{"compound": "SnMoO4", "space_group": "I41md", "method": "r2SCAN", "theoretical density [g/cm^3]": 6.54, "decomposition energy (negative if stable) [meV per atom]": 70, "energy of cohesion [eV per atom]": 5.27, "Fermi-level density of states [per eV per atom]": 0.12}
{"compound": "tetragonal Hf-Pd-Pb compound HfPd15Pb4", "space_group": "P4/mmm", "method": "r2SCAN", "modulus of rigidity [GPa]": 57, "modulus of elasticity in tension [GPa]": 152}
{"compound": "cubic Pr-Pd-Ag compound PrPd4Ag", "space_group": "F-43m", "method": "r2SCAN", "remark": "4f moments left out", "net magnetization [Bohr magnetons per atom]": 0.00}
{"compound": "Mg2Au", "space_group": "I4/mcm", "method": "r2SCAN", "net magnetization [Bohr magnetons per atom]": 0.00}
{"compound": "Na3CrF6", "space_group": "P21/c", "method": "r2SCAN+U", "heat of formation [eV per atom]": -3.08}
{"compound": "quaternary Heusler TiFeCoAl", "system": "(210) face, spin-paired calculation", "method": "r2SCAN", "surface energy σ [J/m²]": 3.27}
{"compound": "tetragonal strontium neodymium aluminum oxide (SrNdAlO4)", "space_group": "I4mm", "system": "(110) face", "method": "r2SCAN", "surface energy σ [J/m²]": 1.41}
{"compound": "HoIrSi2", "space_group": "Cmcm", "method": "r2SCAN", "theoretical density [g/cm^3]": 9.72, "decomposition energy (negative if stable) [meV per atom]": 33, "Fermi-level density of states [per eV per atom]": 0.39}
{"compound": "triclinic NiGeO2", "space_group": "P1", "method": "HSE06", "mean free path above which phonons carry half of the heat at room temperature (Boltzmann transport, HSE06) [nm]": 27.8, "four-phonon contribution to the total scattering rate of heat-carrying phonons at room temperature (HSE06) [%]": 16}
{"compound": "orthorhombic barium palladium germanide (BaPdGe2)", "space_group": "Cmcm", "method": "r2SCAN", "atomic volume [Å3/atom]": 23.6}
{"compound": "monoclinic ordered Mg0.5Cd0.5Te0.25Se0.75", "space_group": "Cm", "system": "temperature: 300", "method": "r2SCAN+rVV10", "lattice thermal conductivity along the most conductive direction at room temperature (BTE, r2SCAN) [W/(m·K)]": 4.95, "mean κ_lat at room temperature with no phonon–isotope scattering (r2SCAN phonon BTE) [W/(m·K)]": 4.35, "four-phonon scattering fraction for heat-carrying modes at room temperature from the Boltzmann transport equation with r2SCAN [%]": 18.5, "phonon mean free path at which the normalized cumulative κL reaches 0.5 (BTE with r2SCAN, T = 300 K) [nm]": 91.2, "lattice thermal conductivity along the a axis at room temperature from the Boltzmann transport equation with r2SCAN [W/(m·K)]": 3.60, "b-axis lattice thermal conductivity at room temperature from the Boltzmann transport equation with r2SCAN [W/(m·K)]": 4.95}
{"compound": "ullmannite-type BiIrSe", "method": "r2SCAN", "theoretical density [g/cm^3]": 12.49, "decomposition energy (negative if stable) [meV per atom]": -73, "energy of cohesion [eV per atom]": 4.30, "measured": "density = 12.82 g/cm³ (pyrite type, 298 K, ordered, X-ray density)"}
{"compound": "NaCl-type tin(II) selenide", "method": "Meep, on r2SCAN+rVV10", "polarization extinction ratio (PER) of the wire grid at 193 nm [dB]": 7.4, "wire-grid polarizer transmittance at 193 nm [%]": 21}
{"compound": "tetragonal ordered Mg0.5Hg0.5Te", "space_group": "P-4m2", "method": "r2SCAN+rVV10", "net magnetization [Bohr magnetons per atom]": 0.00}
{"compound": "orthorhombic zirconium zinc nitride (Zr3ZnN)", "space_group": "Cmcm", "method": "r2SCAN+rVV10", "net magnetization [Bohr magnetons per atom]": 0.00}
{"compound": "Ti4SiC2", "space_group": "Cmcm", "system": "wavelength: 633, thickness: 10", "method": "r2SCAN", "lowest of the three principal plasma energies [eV]": 1.94, "second-highest principal plasma energy divided by the highest": 0.96, "reflectivity at 633 nm [%]": 50, "−ε′/ε″ (633 nm)": 0.00, "L* value": 74, "a*": 1}
{"compound": "Cu2CdSiSe3S", "space_group": "Cm", "method": "perturbation theory (r2SCAN)", "AMSET input high-frequency relative permittivity": 8.0}
{"compound": "Ba3BiBO3", "space_group": "P63/mmc", "method": "AMSET without the carriers' screening of phonons (r2SCAN's bands fitted to HSE06's, with spin-orbit coupling)", "POP share of the total hole scattering rate at 900 K (pure crystal) [%]": 96, "p-type power factor anisotropy at 900 K (AMSET, best-axis peak over worst-axis value at the same doping)": 9.8, "peak thermoelectric power factor (PF) for holes along the most favorable axis calculated with AMSET at 900 K [μW/(cm K²)]": 8.3, "hole conductivity σp from AMSET (10¹⁹ holes/cm³, 900 K) [S/cm]": 2, "AMSET carrier mobility at a p-type doping level of 10¹⁹ cm⁻³ and T = 900 K [cm²/Vs]": 1}
{"compound": "BiScO3", "space_group": "R3c", "method": "PBEsol, with the gap widened to HSE06's", "high-frequency dielectric constant with the band gap corrected to the HSE06 value": 5.0, "static dielectric constant with the band gap corrected to the HSE06 value": 23.6}
{"compound": "orthorhombic magnesium beryllium selenide (MgBe2Se3)", "space_group": "Cmc2_1", "method": "r2SCAN", "heat of formation [eV per atom]": -1.08}
{"compound": "monoclinic calcium iron nitride (Ca11Fe2N10)", "space_group": "Cm", "method": "r2SCAN, with HSE06's ε∞", "static dielectric constant ε0": 13.7}
{"compound": "monoclinic Ba2ZnTeO6", "space_group": "C2/m", "method": "r2SCAN", "heat of formation [eV per atom]": -2.21}
{"compound": "BaIn3Sn2", "space_group": "C2/m", "method": "r2SCAN+rVV10", "modulus of rigidity [GPa]": 20, "modulus of elasticity in tension [GPa]": 51}
{"compound": "tetragonal strontium rhodium antimonide (SrRh2Sb2)", "space_group": "P4/nmm", "method": "r2SCAN+rVV10", "remark": "the magnetic order is undecided", "net magnetization [Bohr magnetons per atom]": 0.00}
{"compound": "orthorhombic ordered Mg0.75Hg0.25O", "space_group": "Pmn2_1", "method": "strained cells' levels (r2SCAN, without spin-orbit coupling)", "DP constant for holes [eV]": 3.5}
{"compound": "tetragonal Ba3In2O5Te", "space_group": "P4/mmm", "method": "GLLB-SC", "computed difference between the direct and fundamental band gaps (GLLB-SC) [eV]": 0.00}
{"compound": "cubic ordered MgTe0.25S0.75", "space_group": "Pm-3m", "method": "HSE06", "net magnetization [Bohr magnetons per atom]": 0.00}
{"compound": "orthorhombic Ca-Co-Ga compound CaCo2Ga3", "space_group": "Cmcm", "method": "r2SCAN+DMFT at 600 K with a fixed double counting", "remark": "with mostly assumed scattering", "paramagnetic DMFT electronic thermal conductivity at 600 K [W/(m·K)]": 18.2}
{"compound": "tetragonal strontium manganese hafnium oxide (Sr2MnHfO6)", "space_group": "I4/m", "system": "element: Mn", "method": "PBEsol+U+V", "average linear-response Hubbard U [eV]": 7.50, "metal–ligand Hubbard ⟨V⟩ (LR) [eV]": 1.46, "d-orbital contribution to the valence band maximum from PBEsol+U+V [%]": 0.00}
{"compound": "orthorhombic Y-Th-Ni compound Y2ThNi", "space_group": "Pnma", "method": "r2SCAN", "theoretical density [g/cm^3]": 7.14, "decomposition energy (negative if stable) [meV per atom]": 8, "energy of cohesion [eV per atom]": 4.91, "Fermi-level density of states [per eV per atom]": 0.93}
{"compound": "Y3Rh6Ga5", "space_group": "Pmmn", "system": "(011) surface", "method": "r2SCAN", "surface energy σ [J/m²]": 1.41}
{"compound": "orthorhombic calcium aluminum arsenide (Ca5Al2As6)", "space_group": "Pbam", "system": "(110) face, alternate slab termination", "method": "r2SCAN+rVV10", "remark": "may be polar", "surface energy σ [J/m²]": 0.94}